Within r2SCAN+rVV10, the reaction RuO4 → RuO3* + O* at a full inhibitor layer of (dimethylamino)dimethyl(octyl)silane (bound by SiMe2(nOct)(NMe2) → SiC12H28N* + ½ H2; 1.9 per nm²) on bare Ru(0001) (1.57 nm² cell) (remark: an unconfirmed saddle) is found to have a Bader charge of the reacting O atom at the transition state of -0.98 e.